Calculated properties

monoclinic HfO$_{2}$(001)/amorphous SiO$_{2}$ stack, Si atom (bonded to 3 O at 1.64 to 1.69 Å and 1 N at 1.67 Å; bonded to the added N; 0.6 Å into the amorphous SiO2 from the interface) at an O vacancy with added N (charge -1; 0.3 Å into the monoclinic HfO2 from the interface) in a stack by r2SCAN ΔSCF on HSE06 geometries (remark: atoms' shifts narrowly missed their lab check; one small model of the interface; the frozen core made Si's shifts 12% too large in test molecules) → core-level Si 2p binding-energy shift (relative to the same atom without the defect) -1.23 eV
diamond cubic silicon (Fd$\bar{3}$m, No. 227), Te$_{Si}$–Te$_{Si}$, charge 0, atom: Si with 3 Si at 2.33 to 2.34 Å and 1 Te at 2.58 Å, 2.6 Å from the defect by PBEsol ΔSCF on r2SCAN geometries (remark: such values missed their lab check; one k-point can split like atoms by about 0.3 eV; the frozen core may make Si's shifts 10 to 20% too large; less sure, as charge may have moved towards the hole) → core-level Si 2p binding-energy shift (relative to the perfect crystal) 0.45 eV
amorphous Al$_{2}$O$_{3}$ on an amorphous SiO$_{2}$ substrate, Si atom (bonded to 4 O at 1.60 to 1.64 Å; 3.1 Å from the defect's centre; 4.9 Å into the amorphous SiO2 from the interface) at an O vacancy (charge +2; 3.1 Å into the amorphous SiO2 from the interface) in a stack by HSE06 ΔSCF (remark: atoms' shifts narrowly missed their lab check; one small model of the interface; atoms move off their sites; the frozen core made Si's shifts 12% too large in test molecules; not converged with the cell's size) → core-level Si 2p binding-energy shift (relative to the same atom without the defect) 1.12 eV
atomistic model 3 of SiO$_{2}$ on the (001) surface of silicon, Si atom (bonded to 1 H at 1.48 Å and 3 Si at 2.32 to 2.33 Å; bonded to the added H; 2.0 Å into the Si from the interface) at a Si vacancy with added 2 H (charge 0; 3.4 Å into the Si from the interface) in a stack by r2SCAN ΔSCF on HSE06 geometries (remark: atoms' shifts narrowly missed their lab check; one small model of the interface; the frozen core made Si's shifts 12% too large in test molecules) → core-level Si 2p binding-energy shift (relative to the mean line inside the Si without the defect) -0.13 eV
SiO$_{2}$ (nitrided) on SiC (4H polytype, polar planes), Si atom (bonded to 1 H at 1.47 Å, 3 O at 1.71 to 1.75 Å and 1 N at 1.89 Å; bonded to the added H; 2.4 Å into the amorphous SiO2 from the interface at the Si face (0001) of 4H-SiC) at interstitial H (charge -1; 2.1 Å into the amorphous SiO2 from the interface at the Si face (0001) of 4H-SiC) in a stack by r2SCAN ΔSCF on HSE06 geometries (remark: atoms' shifts narrowly missed their lab check; one small model of the interface; the frozen core made Si's shifts 12% too large in test molecules; includes this model's interface dipole) → core-level Si 2p binding-energy shift (relative to the mean line inside the 4H-SiC without the defect) 0.29 eV
amorphous SiO2 between Ru(0001) electrodes with 1.1 more O per nm², Si atom (bonded to 3 O at 1.65 to 1.67 Å and 1 N at 1.65 Å; bonded to the added N; 5.4 Å into the amorphous SiO2 from the electrode's outer plane) at N on O's site (4.4 Å into the amorphous SiO2 from the electrode's outer plane) in a stack by r2SCAN ΔSCF (remark: atoms' shifts narrowly missed their lab check; one small model of the interface; the shift's zero is unsure by a few tenths of an eV; the frozen core made Si's shifts 12% too large in test molecules) → core-level Si 2p binding-energy shift (relative to the mean line 3 to 5.5 Å from the metal in the amorphous SiO2 without the defect) -2.49 eV
SiO$_{2}$ on the (110) surface of Si$_{0.75}$Ge$_{0.25}$ constrained in plane to the silicon lattice, Si atom (bonded to 1 H at 1.51 Å, 1 O at 1.72 Å and 3 Si at 2.36 to 2.45 Å; bonded to the added H; 0.4 Å into the Si0.75Ge0.25 from the interface) at interstitial H (charge -1; 0.1 Å into the Si0.75Ge0.25 from the interface) in a stack by r2SCAN ΔSCF on HSE06 geometries (remark: atoms' shifts narrowly missed their lab check; one small model of the interface; the frozen core made Si's shifts 12% too large in test molecules) → core-level Si 2p binding-energy shift (relative to the mean line inside the Si0.75Ge0.25 without the defect) -0.04 eV
SiO$_{2}$/GaN(1$\bar{1}$00) interface, Si atom (bonded to 1 H at 1.44 Å and 3 O at 1.59 to 1.60 Å; bonded to the added H; 1.9 Å into the amorphous SiO2 from the interface) at an N vacancy with added 2 H (charge 0; spin moment 1 μB; 0.3 Å into the amorphous SiO2 from the interface) in a stack by r2SCAN ΔSCF on HSE06 geometries (remark: atoms' shifts narrowly missed their lab check; one small model of the interface; the mean of any spin-split line; atoms move off their sites; a lower structure may be missing; the frozen core made Si's shifts 12% too large in test molecules) → core-level Si 2p binding-energy shift (relative to the same atom without the defect) -0.26 eV
Al$_{2}$O$_{3}$ film on the Si(001) substrate, Si atom (bonded to 1 H at 1.54 Å, 1 O at 1.70 Å and 2 Si at 2.31 to 2.35 Å; bonded to the added H; 0.7 Å into the Si from the interface) at interstitial H (charge -1; 0.9 Å into the Si from the interface) in a stack by PBEsol ΔSCF on HSE06 geometries (remark: atoms' shifts narrowly missed their lab check; one small model of the interface; the frozen core made Si's shifts 12% too large in test molecules) → core-level Si 2p binding-energy shift (relative to the mean line inside the Si without the defect) 0.76 eV, initial-state part of the Si 2p shift (relative to the mean line inside the Si without the defect) 0.35 eV, final-state (screening) part of the Si 2p shift (relative to the mean line inside the Si without the defect) 0.41 eV
Si$_{4}$O$_{5}$N$_{2}$ film on the Si(001) substrate, Si atom (bonded to 1 N at 1.74 Å and 3 Si at 2.34 to 2.51 Å; bonded to the added N; 1.1 Å into the Si from the interface) at an O vacancy with added NH (charge 0; 0.2 Å into the amorphous Si4O5N2 from the interface) in a stack by PBEsol ΔSCF on HSE06 geometries (remark: atoms' shifts narrowly missed their lab check; one small model of the interface; the frozen core made Si's shifts 12% too large in test molecules) → core-level Si 2p binding-energy shift (relative to the same atom without the defect) -0.39 eV, initial-state part of the Si 2p shift (relative to the same atom without the defect) -0.34 eV, final-state (screening) part of the Si 2p shift (relative to the same atom without the defect) -0.05 eV
HfO$_{2}$/SiO$_{2}$ dielectric stack on the (001) surface of Si$_{0.75}$Ge$_{0.25}$ constrained in plane to the Si lattice constant, Si atom (bonded to 2 H at 1.48 to 1.49 Å, 1 O at 1.64 Å and 1 Ge at 2.38 Å; bonded to the added H; 0.2 Å into the amorphous SiO2 from the Si0.75Ge0.25/SiO2 interface at the channel's lower face) at interstitial H (charge 0; spin moment 1 μB; 1.4 Å into the amorphous SiO2 from the Si0.75Ge0.25/SiO2 interface at the channel's lower face) in a stack by PBEsol ΔSCF on HSE06 geometries (remark: atoms' shifts narrowly missed their lab check; one small model of the interface; the alloy is an ordered stand-in; the mean of any spin-split line; the frozen core made Si's shifts 12% too large in test molecules; includes this model's interface dipole) → core-level Si 2p binding-energy shift (relative to the mean line inside the Si0.75Ge0.25 without the defect) 1.01 eV
4H-silicon carbide, Pd$_{Si}$, 4H polytype, charge +2, on the Si site with 4 C at 1.89 to 1.90 Å, atom: Si with 4 C at 1.87 to 1.90 Å, 3.1 Å from the defect by PBEsol ΔSCF on r2SCAN geometries (remark: such values missed their lab check; the frozen core may make Si's shifts 10 to 20% too large) → core-level Si 2p binding-energy shift (relative to the same site in the perfect crystal) 0.71 eV, core-level Si 2p binding-energy shift (relative to the mean over Si's sites in the perfect crystal) 0.73 eV
film of HfO$_{2}$ on SiO$_{2}$-covered Si(001), Si atom (bonded to 1 H at 1.50 Å, 2 O at 1.63 to 1.65 Å and 1 Si at 2.41 Å; bonded to the added H; 0.4 Å into the amorphous SiO2 from the Si/SiO2 interface at the channel's upper face) at interstitial H (charge -1; 1.4 Å into the amorphous SiO2 from the Si/SiO2 interface at the channel's upper face) in a stack by HSE06 ΔSCF (remark: atoms' shifts narrowly missed their lab check; one small model of the interface; the frozen core made Si's shifts 12% too large in test molecules; includes this model's interface dipole) → core-level Si 2p binding-energy shift (relative to the mean line inside the Si without the defect) 1.67 eV
cubic gallium arsenide, Mg$_{Ga}$–Si$_{Ga}$, charge 0, atom: Si with 4 As at 2.35 to 2.40 Å, part of the defect by r2SCAN ΔSCF (remark: such values missed their lab check; one k-point can split like atoms by about 0.3 eV; the frozen core may make Si's shifts 10 to 20% too large) → core-level Si 2p binding-energy shift (relative to Si on Ga's site at charge +1) -0.26 eV, initial-state part of the Si 2p shift (relative to Si on Ga's site at charge +1) -0.27 eV, final-state (screening) part of the Si 2p shift (relative to Si on Ga's site at charge +1) 0.01 eV
HfO$_{2}$ film on the Si(001) substrate, Si atom (bonded to 1 B at 2.04 Å and 3 Si at 2.35 to 2.37 Å; bonded to the added B; 1.8 Å into the Si from the interface) at a Si dangling bond (backed by two Si and one O) with B in place of the Si (charge 0; 1.1 Å into the Si from the interface) in a stack by HSE06 ΔSCF (remark: atoms' shifts narrowly missed their lab check; one small model of the interface; the frozen core made Si's shifts 12% too large in test molecules) → core-level Si 2p binding-energy shift (relative to the mean line inside the Si without the defect) -0.45 eV
SiO$_{2}$ film on Si$_{3}$N$_{4}$, Si atom (bonded to 3 N at 1.60 to 1.68 Å; 2.1 Å from the defect's centre; 6.6 Å into the amorphous Si3N4 from the interface) at an N vacancy (charge 0; spin moment 1 μB; 6.2 Å into the amorphous Si3N4 from the interface) in a stack by r2SCAN ΔSCF on HSE06 geometries (remark: atoms' shifts narrowly missed their lab check; one small model of the interface; the mean of any spin-split line; the frozen core made Si's shifts 12% too large in test molecules) → core-level Si 2p binding-energy shift (relative to the same atom without the defect) -0.54 eV
Al$_{2}$O$_{3}$/4H-SiC(0001) stack, Si atom (bonded to 4 C at 1.87 to 1.94 Å; 3.0 Å from the defect's centre; 3.4 Å into the 4H-SiC from the interface at the Si face (0001) of 4H-SiC) at interstitial H (charge +1; 4.6 Å into the 4H-SiC from the interface at the Si face (0001) of 4H-SiC) in a stack by PBEsol ΔSCF on HSE06 geometries (remark: atoms' shifts narrowly missed their lab check; one small model of the interface; the frozen core made Si's shifts 12% too large in test molecules) → core-level Si 2p binding-energy shift (relative to the same atom without the defect) 0.80 eV, initial-state part of the Si 2p shift (relative to the same atom without the defect) 0.80 eV, final-state (screening) part of the Si 2p shift (relative to the same atom without the defect) 0.00 eV
amorphous SiO2 on monolayer MoS2, Si atom (bonded to 3 O at 1.61 to 1.63 Å and 1 Si at 2.42 Å; 1.4 Å from the defect's centre; 3.5 Å into the amorphous SiO2 from the interface) at an O vacancy (charge 0; 2.7 Å into the amorphous SiO2 from the interface) in a stack by r2SCAN ΔSCF on HSE06+D3(BJ) geometries (remark: atoms' shifts narrowly missed their lab check; one small model of the interface; the frozen core made Si's shifts 12% too large in test molecules) → core-level Si 2p binding-energy shift (relative to the same atom without the defect) -0.59 eV
SiO$_{2}$ on the (001) surface of Si$_{0.5}$Ge$_{0.5}$ constrained in plane to the silicon lattice, Si atom (bonded to 2 O at 1.65 to 1.66 Å and 2 Si at 2.30 to 2.32 Å; 2.5 Å from the defect's centre; 0.8 Å into the Si0.5Ge0.5 from the interface) at interstitial H (charge -1; 3.3 Å into the Si0.5Ge0.5 from the interface) in a stack by PBEsol ΔSCF on HSE06 geometries (remark: atoms' shifts narrowly missed their lab check; one small model of the interface; the alloy is an ordered stand-in; the frozen core made Si's shifts 12% too large in test molecules) → core-level Si 2p binding-energy shift (relative to the mean line inside the Si0.5Ge0.5 without the defect) 0.86 eV, initial-state part of the Si 2p shift (relative to the mean line inside the Si0.5Ge0.5 without the defect) 0.16 eV, final-state (screening) part of the Si 2p shift (relative to the mean line inside the Si0.5Ge0.5 without the defect) 0.70 eV
Si$_{3}$N$_{4}$/Al$_{0.25}$Ga$_{0.75}$N stack with interfaces on the polar Al$_{0.25}$Ga$_{0.75}$N faces, Si atom (bonded to 3 N at 1.71 to 1.75 Å; 1.8 Å from the defect's centre; 1.6 Å into the amorphous Si3N4 from the interface at the metal face (0001) of Al0.25Ga0.75N) at an N vacancy (charge +1; 1.2 Å into the amorphous Si3N4 from the interface at the metal face (0001) of Al0.25Ga0.75N) in a stack by PBEsol ΔSCF on HSE06 geometries (remark: atoms' shifts narrowly missed their lab check; one small model of the interface; the frozen core made Si's shifts 12% too large in test molecules) → core-level Si 2p binding-energy shift (relative to the same atom without the defect) 0.46 eV, initial-state part of the Si 2p shift (relative to the same atom without the defect) 1.04 eV, final-state (screening) part of the Si 2p shift (relative to the same atom without the defect) -0.58 eV
2H-aluminum nitride, Sc$_{Al}$–Si$_{Al}$, charge -1, atom: Si with 3 N at 1.78 to 1.83 Å, 1 Al at 2.56 Å and 1 Sc at 2.59 Å, part of the defect by HSE06 ΔSCF on r2SCAN geometries (remark: such values missed their lab check; the frozen core may make Si's shifts 10 to 20% too large) → core-level Si 2p binding-energy shift (relative to Si on Al's site at charge +1) -2.59 eV
pseudomorphic Si0.5Ge0.5 on Si(001), Si atom (bonded to 1 H at 1.56 Å and 3 Si at 2.33 to 2.34 Å; bonded to the added H; 0.9 Å into the Si from the interface) at interstitial H (charge +1; at the interface) in a stack by HSE06 ΔSCF (remark: atoms' shifts narrowly missed their lab check; one small model of the interface; the frozen core made Si's shifts 12% too large in test molecules; includes this model's interface dipole) → core-level Si 2p binding-energy shift (relative to the mean line inside the Si0.5Ge0.5 without the defect) 0.85 eV
Si3N4 on Si(001), Si atom (bonded to 1 H at 1.48 Å, 2 N at 1.73 to 1.75 Å and 1 Si at 2.41 Å; bonded to the added H; 0.2 Å into the amorphous Si3N4 from the interface) at interstitial H (charge -1; 0.8 Å into the Si from the interface) in a stack by HSE06 ΔSCF (remark: atoms' shifts narrowly missed their lab check; one small model of the interface; the frozen core made Si's shifts 12% too large in test molecules; includes this model's interface dipole) → core-level Si 2p binding-energy shift (relative to the mean line inside the Si without the defect) 0.61 eV
cubic yttrium oxide, N$_{O}$–Si$_{Y}$, charge -2, on the Y site with 6 O at 2.25 to 2.33 Å, atom: Si with 1 N at 1.72 Å, 2 O at 1.73 to 1.75 Å and 3 Y at 2.88 to 3.00 Å, part of the defect by r2SCAN ΔSCF (remark: such values missed their lab check; the frozen core may make Si's shifts 10 to 20% too large) → core-level Si 2p binding-energy shift (relative to Si on Y's site at charge +1) -2.97 eV, initial-state part of the Si 2p shift (relative to Si on Y's site at charge +1) -2.25 eV, final-state (screening) part of the Si 2p shift (relative to Si on Y's site at charge +1) -0.72 eV